Relaxed structures from a DFT study of Zr in place of Hf at the 180° domain wall on (010) in polar orthorhombic (Pca21) Hf0.5Zr0.5O2

They can include metastable forms and reference structures, such as a clean host or a free molecule. Learned potentials proposed many of the starting structures, and made any amorphous part.

The defect with the wall at one place (Hf35O144Zr37), relaxed in r2SCAN+rVV10:
216
Lattice="5.0963 5.1984 0 -5.0963 5.1984 0 -0.0008 0.0003 45.0841" pbc="T T T"
O -1.267 4.046 0.006
O 3.829 4.046 0.006
O -3.834 6.27 0.014
O 1.263 6.27 0.015
Hf 0.044 2.539 1.193
Zr -2.465 5.293 1.215
Zr 2.631 5.293 1.215
Hf 0.044 7.738 1.192
O -0.759 0.809 2.246
O 1.786 1.938 2.207
O -0.759 6.007 2.246
O 1.786 7.136 2.207
O -0.855 3.443 2.764
O -3.405 4.502 2.813
O 1.691 4.502 2.813
O -0.855 8.641 2.764
Zr -2.577 2.777 3.848
Zr 2.519 2.777 3.848
Hf -0.031 5.087 3.866
Hf -0.031 10.285 3.866
O -1.277 1.438 4.839
O -3.841 6.431 4.835
O 1.256 6.431 4.835
O -1.277 6.637 4.839
O 1.257 3.842 5.211
O -1.274 4.026 5.209
O 3.822 4.026 5.209
O 1.257 9.04 5.211
Hf -0.015 2.476 6.186
Zr -2.562 5.388 6.193
Zr 2.534 5.388 6.193
Hf -0.015 7.674 6.186
O -0.725 0.75 7.188
O 1.813 1.964 7.162
O -0.725 5.948 7.188
O 1.813 7.163 7.162
O -0.725 3.349 7.861
O -3.283 4.564 7.887
O 1.813 4.564 7.887
O -0.725 8.547 7.861
Zr -2.562 2.789 8.855
Zr 2.534 2.789 8.855
Hf -0.015 5.075 8.862
Hf -0.016 10.273 8.862
O -1.275 1.426 9.84
O -3.84 6.44 9.838
O 1.256 6.44 9.838
O -1.275 6.624 9.84
O 1.255 3.831 10.213
O -1.278 4.038 10.21
O 3.819 4.037 10.21
O 1.255 9.029 10.213
Hf -0.032 2.487 11.182
Zr -2.579 5.375 11.2
Zr 2.517 5.375 11.201
Hf -0.032 7.686 11.182
O 1.687 1.9 12.237
O 1.687 7.098 12.237
O -0.86 6.043 12.286
O 4.237 6.043 12.286
O -0.761 3.407 12.803
O -3.313 4.535 12.841
O 1.784 4.535 12.842
O -0.761 8.606 12.803
Zr -2.466 2.692 13.833
Zr 2.63 2.692 13.833
Hf 0.042 5.138 13.856
Hf 0.042 10.336 13.855
O -1.27 1.446 15.045
O 1.261 3.669 15.034
O -1.27 6.644 15.044
O 1.261 8.868 15.034
O -1.27 4.135 15.069
O 3.826 4.135 15.069
O -3.838 6.359 15.062
O 1.258 6.358 15.062
Hf -0.052 2.668 16.248
Hf -0.052 7.866 16.248
Zr -2.639 5.111 16.27
Zr 2.457 5.111 16.27
O -1.799 3.266 17.26
O 0.746 4.401 17.299
O -1.799 8.464 17.26
O 0.746 9.6 17.298
O 0.844 1.766 17.823
O 0.843 6.965 17.823
O -1.703 5.901 17.871
O 3.393 5.901 17.871
Hf 0.023 0.121 18.922
Hf 0.023 5.319 18.922
Zr -2.527 7.626 18.904
Zr 2.57 7.626 18.904
O 1.269 3.77 19.891
O -1.263 3.971 19.888
O 3.833 3.971 19.887
O 1.269 8.969 19.891
O -1.265 1.361 20.269
O -3.83 6.382 20.266
O 1.266 6.382 20.267
O -1.265 6.559 20.269
Hf 0.005 2.733 21.24
Zr -2.544 5.013 21.246
Zr 2.553 5.013 21.246
Hf 0.006 7.931 21.239
O -1.837 3.233 22.205
O 0.701 4.466 22.231
O -1.837 8.431 22.205
O 0.7 9.665 22.231
O 0.71 1.865 22.924
O -1.827 5.833 22.95
O 0.71 7.063 22.923
O 3.269 5.833 22.95
Hf 0.018 0.139 23.921
Hf 0.018 5.338 23.919
Zr -2.531 7.607 23.912
Zr 2.566 7.607 23.912
O 1.28 3.797 24.867
O -1.251 3.944 24.863
O 3.844 3.944 24.864
O 1.281 8.995 24.864
O -1.254 1.345 25.283
O -3.817 6.397 25.28
O 1.279 6.397 25.279
O -1.253 6.544 25.282
Hf 0.016 2.742 26.225
Zr -2.527 5.007 26.232
Zr 2.563 5.005 26.233
Hf 0.017 7.936 26.224
O -1.837 3.23 27.19
O 0.695 4.476 27.213
O -1.832 8.433 27.195
O 0.705 9.672 27.205
O 0.705 1.882 27.92
O 3.242 5.832 27.949
O 0.692 7.077 27.925
O -1.842 5.828 27.95
Zr 0.021 0.136 28.909
Hf 0.017 5.34 28.912
Zr -2.53 7.608 28.907
Zr 2.565 7.606 28.906
O 1.278 3.8 29.857
O -1.253 3.945 29.857
O 3.838 3.94 29.866
O 1.284 8.989 29.869
O -1.259 1.35 30.282
O -3.813 6.404 30.28
O 1.277 6.396 30.273
O -1.252 6.542 30.277
Hf 0.017 2.742 31.22
Zr -2.53 5.006 31.23
Zr 2.563 5.009 31.23
Hf 0.016 7.937 31.224
O -1.834 3.232 32.187
O 0.7 4.472 32.21
O -1.837 8.428 32.188
O 0.7 9.671 32.21
O 0.699 1.874 32.916
O -1.836 5.829 32.942
O 3.259 5.829 32.943
O 0.702 7.071 32.916
Hf 0.017 0.142 33.904
Hf 0.017 5.34 33.905
Zr -2.532 7.607 33.898
Zr 2.566 7.607 33.898
O 1.28 3.799 34.853
O -1.252 3.947 34.851
O 3.844 3.947 34.851
O 1.28 8.997 34.852
O -1.253 1.348 35.267
O -3.817 6.396 35.265
O 1.28 6.397 35.265
O -1.253 6.547 35.267
Hf 0.019 2.74 36.212
Zr -2.53 5.01 36.22
Zr 2.567 5.01 36.22
Hf 0.019 7.938 36.211
O -1.824 3.237 37.184
O 0.714 4.465 37.21
O -1.824 8.435 37.184
O 0.714 9.663 37.21
O 0.704 1.868 37.9
O -1.833 5.834 37.926
O 3.263 5.834 37.926
O 0.704 7.066 37.9
Hf 0.008 0.135 38.892
Hf 0.008 5.334 38.892
Zr -2.542 7.615 38.885
Zr 2.555 7.615 38.885
O 1.269 3.785 39.867
O -1.262 3.962 39.865
O 3.834 3.962 39.865
O 1.269 8.983 39.867
O -1.261 1.374 40.244
O -3.825 6.371 40.241
O 1.271 6.371 40.241
O -1.261 6.572 40.244
Hf 0.025 2.722 41.21
Zr -2.524 5.029 41.228
Zr 2.572 5.029 41.228
Hf 0.025 7.92 41.21
O -1.699 3.305 42.263
O -4.248 4.365 42.312
O 0.848 4.366 42.312
O -1.699 8.503 42.263
O 0.748 1.802 42.834
O 0.748 7.001 42.834
O -1.796 5.867 42.872
O 3.3 5.868 42.873
Hf -0.051 0.07 43.885
Zr 2.458 2.514 43.861
Hf -0.051 5.268 43.885
Zr 2.458 7.713 43.861
O -1.27 1.537 45.064
O 1.26 3.761 45.071
O -1.27 6.736 45.064
O 1.26 8.959 45.071

The defect with the wall at one place (Hf35O144Zr37), relaxed in r2SCAN+rVV10:
216
Lattice="5.0963 5.1984 0 -5.0963 5.1984 0 -0.0008 0.0003 45.0841" pbc="T T T"
O -1.308 4.037 0.013
O 3.788 4.037 0.013
O -3.876 6.261 0.019
O 1.22 6.261 0.019
Hf 0.002 2.529 1.198
Zr -2.507 5.284 1.221
Zr 2.589 5.284 1.221
Hf 0.002 7.728 1.199
O 1.748 1.93 2.21
O -0.797 5.994 2.249
O 4.3 5.994 2.248
O 1.748 7.129 2.211
O -0.895 3.43 2.773
O -3.445 4.494 2.821
O 1.652 4.494 2.822
O -0.895 8.629 2.773
Zr -2.621 2.769 3.855
Zr 2.475 2.769 3.855
Hf -0.074 5.076 3.873
Hf -0.074 10.274 3.873
O -1.32 1.426 4.841
O -3.884 6.424 4.838
O 1.212 6.424 4.838
O -1.32 6.625 4.842
O 1.213 3.836 5.219
O -1.318 4.012 5.217
O 3.779 4.012 5.217
O 1.213 9.034 5.219
Hf -0.057 2.463 6.19
Zr -2.604 5.381 6.197
Zr 2.493 5.381 6.197
Hf -0.056 7.662 6.191
O 1.786 1.963 7.156
O -0.752 5.929 7.182
O 4.345 5.928 7.182
O 1.786 7.162 7.156
O -0.761 3.332 7.873
O -3.32 4.562 7.901
O 1.776 4.561 7.9
O -0.76 8.53 7.874
Zr -2.616 2.788 8.863
Zr 2.481 2.788 8.863
Hf -0.068 5.057 8.87
Hf -0.068 10.256 8.872
O 1.203 1.252 9.816
O -1.33 1.4 9.815
O 1.203 6.45 9.813
O -1.329 6.597 9.818
O 1.204 3.851 10.232
O -1.328 3.997 10.23
O 3.767 3.997 10.231
O 1.204 9.05 10.234
Hf -0.066 2.458 11.176
Zr -2.612 5.389 11.184
Zr 2.478 5.388 11.183
Hf -0.065 7.653 11.177
O 1.784 1.962 12.146
O 1.789 7.165 12.141
O -0.743 5.917 12.163
O 4.343 5.921 12.156
O -0.74 3.317 12.877
O -3.289 4.563 12.9
O 1.794 4.566 12.901
O -0.751 8.513 12.871
Zr -2.612 2.789 13.857
Zr 2.482 2.787 13.858
Hf -0.064 5.055 13.863
Zr -0.068 10.259 13.86
O 1.212 1.257 14.816
O -1.331 1.405 14.82
O 1.206 6.449 14.808
O -1.325 6.594 14.807
O 1.206 3.853 15.228
O -1.324 3.999 15.224
O 3.766 3.99 15.231
O 1.212 9.045 15.232
Hf -0.062 2.459 16.175
Zr -2.609 5.387 16.181
Zr 2.483 5.389 16.181
Hf -0.064 7.653 16.171
O 1.792 1.968 17.138
O 1.788 7.164 17.138
O -0.746 5.922 17.16
O 4.351 5.922 17.16
O -0.747 3.324 17.868
O -3.304 4.567 17.894
O 1.791 4.567 17.894
O -0.744 8.521 17.868
Zr -2.612 2.788 18.849
Zr 2.486 2.788 18.849
Hf -0.063 5.056 18.856
Hf -0.063 10.254 18.855
O 1.207 1.251 19.801
O -1.326 1.399 19.802
O 1.206 6.449 19.802
O -1.325 6.597 19.803
O 1.206 3.849 20.218
O -1.326 3.999 20.215
O 3.771 3.999 20.215
O 1.207 9.048 20.218
Hf -0.065 2.458 21.162
Zr -2.613 5.386 21.17
Zr 2.484 5.386 21.17
Hf -0.065 7.656 21.162
O 1.779 1.961 22.133
O 1.779 7.16 22.133
O -0.759 5.931 22.159
O 4.338 5.931 22.159
O -0.749 3.329 22.851
O -3.309 4.562 22.877
O 1.788 4.562 22.877
O -0.749 8.528 22.851
Zr -2.602 2.782 23.836
Zr 2.495 2.781 23.836
Hf -0.054 5.062 23.842
Hf -0.054 10.261 23.842
O -1.315 1.413 24.817
O -3.881 6.434 24.815
O 1.215 6.434 24.814
O -1.315 6.611 24.817
O 1.214 3.824 25.195
O -1.318 4.026 25.191
O 3.778 4.026 25.191
O 1.214 9.023 25.195
Hf -0.072 2.477 26.16
Zr -2.619 5.367 26.178
Zr 2.477 5.367 26.178
Hf -0.072 7.675 26.16
O 1.651 1.894 27.213
O 1.652 7.092 27.213
O -0.895 6.031 27.262
O 4.201 6.031 27.262
O -0.796 3.396 27.784
O -3.348 4.529 27.822
O 1.748 4.529 27.822
O -0.796 8.594 27.784
Zr -2.506 2.684 28.812
Zr 2.591 2.684 28.812
Hf 0.003 5.128 28.834
Hf 0.003 10.327 28.835
O -1.308 1.438 30.021
O 1.222 3.661 30.014
O -1.31 4.127 30.048
O 3.786 4.127 30.048
O -3.876 6.35 30.039
O 1.22 6.35 30.039
O -1.308 6.636 30.022
O 1.222 8.859 30.014
Hf -0.091 2.659 31.227
Zr -2.678 5.104 31.249
Zr 2.417 5.104 31.249
Hf -0.091 7.857 31.227
O -1.834 3.261 32.241
O -1.834 8.459 32.241
O 0.711 4.39 32.279
O 0.711 9.589 32.279
O 0.808 1.755 32.798
O -1.738 5.896 32.847
O 3.358 5.896 32.847
O 0.808 6.954 32.798
Hf -0.017 0.112 33.9
Hf -0.017 5.31 33.9
Zr -2.567 7.62 33.882
Zr 2.529 7.62 33.882
O 1.228 3.76 34.873
O -1.304 3.966 34.87
O 3.792 3.966 34.87
O 1.228 8.959 34.873
O -1.305 1.357 35.245
O -3.871 6.371 35.243
O 1.226 6.372 35.243
O -1.305 6.555 35.245
Hf -0.034 2.723 36.22
Zr -2.583 5.008 36.227
Zr 2.513 5.008 36.227
Hf -0.034 7.921 36.22
O -1.861 3.234 37.197
O 0.676 4.449 37.222
O -1.862 8.433 37.197
O 0.676 9.647 37.222
O 0.676 1.849 37.895
O -1.862 5.833 37.921
O 3.234 5.833 37.921
O 0.676 7.048 37.895
Hf -0.034 0.123 38.897
Hf -0.034 5.322 38.897
Zr -2.584 7.608 38.89
Zr 2.513 7.608 38.89
O 1.225 3.772 39.875
O -1.306 3.956 39.873
O 3.79 3.956 39.873
O 1.225 8.97 39.875
O -1.305 1.367 40.247
O -3.869 6.359 40.244
O 1.227 6.359 40.244
O -1.305 6.565 40.248
Hf -0.018 2.711 41.217
Zr -2.568 5.021 41.235
Zr 2.528 5.021 41.235
Hf -0.018 7.909 41.217
O -1.738 3.297 42.271
O 0.809 4.353 42.321
O -1.738 8.496 42.272
O 0.809 9.551 42.321
O 0.71 1.79 42.837
O 0.71 6.988 42.837
O -1.835 5.86 42.876
O 3.262 5.861 42.876
Zr 2.415 2.506 43.867
Hf -0.093 5.258 43.891
Hf 5.003 5.258 43.89
Zr 2.415 7.704 43.867
O -1.313 1.528 45.069
O 1.218 3.751 45.078
O -1.312 6.727 45.069
O 1.218 8.95 45.079

The defect with the wall at one place (Hf35O144Zr37), relaxed in r2SCAN+rVV10:
216
Lattice="5.0963 5.1984 0 -5.0963 5.1984 0 -0.0008 0.0003 45.0841" pbc="T T T"
O -1.267 4.046 0.003
O 3.829 4.045 0.003
O -3.834 6.269 0.012
O 1.262 6.269 0.013
Hf 0.044 2.539 1.191
Zr -2.465 5.292 1.213
Zr 2.632 5.292 1.214
Hf 0.044 7.737 1.191
O -0.759 0.808 2.244
O 1.786 1.937 2.205
O -0.759 6.006 2.244
O 1.786 7.135 2.205
O -0.857 3.443 2.762
O -3.406 4.5 2.811
O 1.691 4.5 2.811
O -0.857 8.641 2.761
Zr -2.577 2.776 3.846
Zr 2.519 2.776 3.846
Hf -0.031 5.086 3.864
Hf -0.031 10.284 3.864
O -1.276 1.437 4.837
O -3.841 6.43 4.834
O 1.256 6.43 4.834
O -1.277 6.636 4.837
O 1.257 3.841 5.209
O -1.274 4.025 5.207
O 3.822 4.025 5.207
O 1.257 9.039 5.209
Hf -0.015 2.475 6.184
Zr -2.562 5.387 6.191
Zr 2.535 5.387 6.191
Hf -0.015 7.673 6.184
O -0.725 0.749 7.187
O 1.813 1.963 7.161
O -0.724 5.947 7.187
O 1.813 7.162 7.16
O -0.725 3.348 7.859
O -3.284 4.562 7.885
O 1.813 4.563 7.885
O -0.725 8.547 7.859
Zr -2.561 2.788 8.854
Zr 2.535 2.788 8.854
Hf -0.015 5.074 8.861
Hf -0.015 10.272 8.861
O -1.274 1.425 9.839
O -3.84 6.44 9.837
O 1.257 6.44 9.837
O -1.274 6.623 9.839
O 1.256 3.831 10.212
O -1.276 4.036 10.208
O 3.82 4.036 10.208
O 1.256 9.029 10.211
Hf -0.031 2.486 11.181
Zr -2.577 5.375 11.199
Zr 2.519 5.375 11.199
Hf -0.031 7.685 11.181
O 1.69 1.9 12.235
O 1.691 7.099 12.235
O -0.856 6.041 12.284
O 4.24 6.041 12.284
O -0.758 3.406 12.802
O -3.31 4.535 12.84
O 1.787 4.536 12.841
O -0.758 8.605 12.802
Zr -2.464 2.692 13.832
Zr 2.631 2.692 13.832
Hf 0.045 5.138 13.855
Hf 0.045 10.336 13.854
O -1.267 1.446 15.043
O 1.264 3.67 15.034
O -1.266 6.645 15.043
O 1.264 8.868 15.033
O -1.268 4.136 15.068
O 3.828 4.136 15.067
O -3.835 6.359 15.06
O 1.262 6.359 15.06
Hf -0.05 2.669 16.247
Hf -0.05 7.868 16.247
Zr -2.637 5.112 16.27
Zr 2.46 5.113 16.269
O -1.796 3.267 17.258
O 0.749 4.402 17.298
O -1.796 8.465 17.258
O 0.748 9.601 17.297
O 0.846 1.767 17.821
O 0.847 6.965 17.82
O -1.701 5.902 17.871
O 3.396 5.902 17.871
Hf 0.025 0.122 18.922
Hf 0.025 5.321 18.92
Zr -2.525 7.629 18.903
Zr 2.572 7.628 18.903
O 1.271 3.772 19.891
O -1.261 3.972 19.885
O 3.835 3.971 19.887
O 1.272 8.97 19.888
O -1.264 1.362 20.269
O -3.828 6.385 20.266
O 1.267 6.385 20.266
O -1.264 6.561 20.268
Hf 0.006 2.737 21.239
Zr -2.538 5.016 21.244
Zr 2.552 5.014 21.246
Hf 0.007 7.931 21.238
O -1.835 3.237 22.207
O 0.698 4.473 22.229
O -1.829 8.439 22.212
O 0.708 9.668 22.223
O 0.714 1.876 22.923
O 0.702 7.071 22.928
O -1.834 5.836 22.953
O 3.252 5.841 22.951
Zr 0.021 0.135 23.919
Hf 0.016 5.34 23.923
Zr -2.531 7.611 23.917
Zr 2.563 7.609 23.916
O 1.275 3.8 24.87
O -1.255 3.949 24.869
O 3.835 3.943 24.879
O 1.282 8.988 24.882
O -1.262 1.352 25.29
O -3.816 6.405 25.29
O 1.274 6.396 25.282
O -1.256 6.544 25.286
Hf 0.015 2.742 26.231
Zr -2.533 5.007 26.242
Zr 2.56 5.009 26.241
Hf 0.013 7.937 26.236
O -1.839 3.232 27.198
O 0.697 4.474 27.222
O -1.841 8.428 27.199
O 0.695 9.672 27.221
O 0.697 1.875 27.928
O 0.699 7.072 27.928
O -1.838 5.829 27.954
O 3.257 5.829 27.954
Hf 0.015 0.143 28.916
Hf 0.016 5.341 28.917
Zr -2.534 7.607 28.91
Zr 2.565 7.607 28.91
O 1.278 3.8 29.862
O -1.254 3.945 29.86
O 3.842 3.945 29.86
O 1.278 8.999 29.861
O -1.254 1.346 30.279
O -3.818 6.399 30.277
O 1.278 6.399 30.277
O -1.254 6.544 30.28
Hf 0.016 2.742 31.222
Zr -2.533 5.008 31.229
Zr 2.564 5.008 31.229
Hf 0.016 7.94 31.221
O -1.839 3.229 32.184
O 0.698 4.473 32.21
O -1.839 8.428 32.184
O 0.698 9.672 32.21
O 0.697 1.874 32.916
O -1.84 5.829 32.943
O 3.257 5.829 32.943
O 0.697 7.073 32.916
Hf 0.016 0.142 33.904
Hf 0.015 5.34 33.904
Zr -2.533 7.607 33.897
Zr 2.563 7.607 33.897
O -1.254 3.946 34.849
O 3.842 3.946 34.85
O 1.278 3.799 34.851
O 1.278 8.998 34.851
O -1.255 1.348 35.266
O -3.818 6.397 35.264
O 1.278 6.397 35.264
O -1.255 6.547 35.266
Hf 0.017 2.74 36.211
Zr -2.532 5.01 36.219
Zr 2.565 5.01 36.218
Hf 0.017 7.938 36.21
O -1.827 3.236 37.182
O 0.71 4.465 37.208
O -1.827 8.435 37.182
O 0.711 9.664 37.208
O 0.701 1.869 37.899
O -1.836 5.834 37.925
O 3.261 5.834 37.925
O 0.701 7.067 37.899
Hf 0.006 0.135 38.891
Hf 0.006 5.334 38.891
Zr -2.543 7.614 38.884
Zr 2.553 7.614 38.884
O 1.268 3.785 39.865
O -1.263 3.962 39.863
O 3.833 3.962 39.863
O 1.268 8.983 39.865
O -1.262 1.373 40.243
O -3.826 6.371 40.24
O 1.27 6.371 40.24
O -1.262 6.572 40.243
Hf 0.024 2.721 41.208
Zr -2.525 5.029 41.226
Zr 2.571 5.029 41.227
Hf 0.024 7.92 41.208
O -1.701 3.304 42.26
O -4.25 4.366 42.309
O 0.846 4.366 42.309
O -1.701 8.503 42.261
O 0.748 1.803 42.832
O 0.748 7.001 42.832
O -1.796 5.867 42.871
O 3.299 5.867 42.871
Hf -0.052 0.07 43.882
Zr 2.458 2.513 43.86
Hf -0.052 5.268 43.883
Zr 2.457 7.712 43.86
O -1.271 1.537 45.062
O 1.26 3.76 45.069
O -1.27 6.735 45.062
O 1.26 8.959 45.07

The defect with the wall at one place (Hf35O144Zr37), relaxed in r2SCAN+rVV10:
216
Lattice="5.0963 5.1984 0 -5.0963 5.1984 0 -0.0008 0.0003 45.0841" pbc="T T T"
O -1.268 4.045 0.005
O 3.828 4.045 0.004
O -3.835 6.269 0.012
O 1.261 6.269 0.012
Hf 0.043 2.538 1.19
Zr -2.466 5.292 1.213
Zr 2.631 5.292 1.213
Hf 0.043 7.736 1.19
O -0.756 0.804 2.241
O 1.788 1.939 2.203
O -0.756 6.003 2.242
O 1.789 7.137 2.203
O -0.853 3.439 2.765
O -3.403 4.502 2.813
O 1.693 4.502 2.813
O -0.854 8.638 2.764
Zr -2.578 2.777 3.846
Zr 2.518 2.776 3.846
Hf -0.032 5.084 3.864
Hf -0.031 10.283 3.864
O -1.277 1.435 4.834
O -3.841 6.432 4.831
O 1.255 6.432 4.831
O -1.277 6.633 4.834
O 1.256 3.843 5.211
O -1.275 4.021 5.209
O 3.822 4.021 5.209
O 1.256 9.042 5.211
Hf -0.014 2.472 6.182
Zr -2.561 5.389 6.189
Zr 2.536 5.389 6.189
Hf -0.014 7.67 6.183
O 1.827 1.971 7.15
O 1.827 7.169 7.15
O -0.71 0.74 7.176
O -0.71 5.938 7.176
O -0.718 3.341 7.865
O -3.277 4.568 7.891
O 1.819 4.569 7.891
O -0.718 8.539 7.865
Zr -2.571 2.795 8.854
Zr 2.526 2.795 8.854
Hf -0.023 5.066 8.862
Hf -0.023 10.265 8.862
O -1.284 1.41 9.812
O -3.848 6.455 9.81
O 1.249 6.455 9.81
O -1.284 6.608 9.812
O 1.249 3.856 10.223
O -1.283 4.009 10.221
O 3.813 4.009 10.221
O 1.249 9.054 10.223
Hf -0.023 2.467 11.17
Zr -2.57 5.394 11.178
Zr 2.526 5.394 11.178
Hf -0.023 7.666 11.17
O 1.819 1.969 12.142
O 1.819 7.168 12.142
O -0.718 0.741 12.168
O -0.718 5.94 12.168
O -0.709 3.338 12.858
O -3.268 4.57 12.883
O 1.829 4.57 12.884
O -0.709 8.537 12.858
Zr -2.559 2.79 13.843
Zr 2.537 2.79 13.843
Hf -0.012 5.072 13.85
Hf -0.012 10.269 13.849
O -1.273 1.422 14.825
O -3.839 6.443 14.822
O 1.258 6.443 14.823
O -1.273 6.62 14.825
O 1.257 3.833 15.203
O -1.276 4.034 15.199
O 3.821 4.034 15.199
O 1.257 9.031 15.202
Hf -0.03 2.485 16.168
Zr -2.576 5.376 16.186
Zr 2.521 5.376 16.185
Hf -0.03 7.684 16.168
O 1.694 1.903 17.219
O 1.693 7.099 17.221
O -0.855 6.041 17.271
O 4.243 6.04 17.27
O -0.753 3.405 17.79
O -3.306 4.538 17.829
O 1.792 4.537 17.83
O -0.754 8.603 17.792
Zr -2.462 2.693 18.818
Zr 2.632 2.692 18.819
Hf 0.049 5.138 18.84
Hf 0.047 10.335 18.843
O -1.266 1.447 20.029
O 1.266 3.67 20.023
O -3.833 6.36 20.045
O 1.261 6.36 20.048
O -1.267 6.646 20.033
O 1.266 8.869 20.02
O -1.265 4.136 20.053
O 3.829 4.135 20.057
Hf -0.052 2.672 21.236
Hf -0.049 7.868 21.234
Zr -2.628 5.118 21.253
Zr 2.459 5.113 21.256
O -1.791 3.275 22.25
O 0.751 4.408 22.286
O -1.781 8.479 22.26
O 0.761 9.604 22.28
O 0.856 1.775 22.801
O 0.84 6.973 22.814
O -1.702 5.908 22.859
O 3.384 5.915 22.855
Zr 0.023 0.115 23.907
Hf 0.021 5.321 23.912
Zr -2.527 7.63 23.895
Zr 2.568 7.631 23.894
O 1.263 3.772 24.882
O -1.267 3.976 24.88
O 3.823 3.97 24.892
O 1.27 8.961 24.893
O -1.275 1.369 25.264
O -3.831 6.389 25.261
O 1.261 6.381 25.256
O -1.268 6.561 25.259
Hf 0.001 2.734 26.233
Zr -2.547 5.015 26.242
Zr 2.546 5.017 26.242
Hf 0.001 7.93 26.237
O -1.837 3.238 27.203
O 0.698 4.467 27.227
O -1.839 8.434 27.206
O 0.698 9.666 27.227
O 0.707 1.865 27.917
O -1.828 5.837 27.943
O 3.267 5.837 27.943
O 0.709 7.063 27.917
Hf 0.013 0.14 28.914
Hf 0.013 5.338 28.915
Zr -2.536 7.609 28.907
Zr 2.562 7.609 28.907
O 1.274 3.797 29.863
O -1.258 3.948 29.861
O 3.838 3.948 29.861
O 1.274 8.996 29.862
O -1.259 1.348 30.276
O -3.823 6.397 30.275
O 1.274 6.397 30.274
O -1.259 6.546 30.277
Hf 0.012 2.741 31.222
Zr -2.537 5.009 31.229
Zr 2.56 5.008 31.229
Hf 0.012 7.939 31.221
O -1.841 3.23 32.185
O 0.695 4.472 32.211
O -1.841 8.428 32.185
O 0.696 9.67 32.211
O 0.695 1.873 32.916
O -1.842 5.829 32.942
O 3.255 5.829 32.942
O 0.696 7.072 32.915
Hf 0.013 0.141 33.904
Hf 0.013 5.34 33.904
Zr -2.536 7.607 33.897
Zr 2.56 7.607 33.897
O -1.257 3.946 34.85
O 3.839 3.946 34.85
O 1.275 3.799 34.852
O 1.275 8.997 34.852
O -1.258 1.348 35.266
O -3.821 6.397 35.264
O 1.275 6.397 35.264
O -1.257 6.547 35.266
Hf 0.015 2.739 36.211
Zr -2.534 5.009 36.219
Zr 2.562 5.009 36.218
Hf 0.015 7.938 36.211
O -1.829 3.236 37.182
O 0.708 4.465 37.208
O -1.829 8.434 37.182
O 0.708 9.663 37.208
O 0.699 1.868 37.899
O -1.838 5.833 37.925
O 3.258 5.833 37.925
O 0.699 7.066 37.899
Hf 0.004 0.135 38.891
Hf 0.004 5.333 38.891
Zr -2.545 7.614 38.884
Zr 2.551 7.614 38.884
O 1.266 3.784 39.865
O -1.265 3.961 39.863
O 3.831 3.961 39.863
O 1.265 8.983 39.865
O -1.265 1.373 40.243
O -3.828 6.37 40.24
O 1.268 6.37 40.24
O -1.265 6.571 40.243
Hf 0.022 2.721 41.208
Zr -2.527 5.028 41.227
Zr 2.569 5.028 41.227
Hf 0.022 7.919 41.209
O -1.702 3.303 42.261
O -4.251 4.364 42.31
O 0.845 4.365 42.31
O -1.701 8.502 42.261
O 0.746 1.802 42.832
O 0.747 7 42.832
O -1.798 5.867 42.871
O 3.298 5.867 42.871
Hf -0.053 0.069 43.883
Zr 2.456 2.513 43.86
Hf -0.053 5.267 43.883
Zr 2.456 7.711 43.859
O -1.272 1.536 45.061
O 1.259 3.76 45.07
O -1.272 6.735 45.062
O 1.259 8.959 45.07
